crystal  case  method  remark  calculated band gap [eV]
perovskite SrTiO3 supercell of 8 formula units with 2 Sr replaced by Gd and another 1 Sr removed  most stable configuration found, fully relaxed cell, orthorhombic Pmm2  DD-PBE0 on r2SCAN+rVV10 geometries  not checked against measurements; 4f levels left out  3.48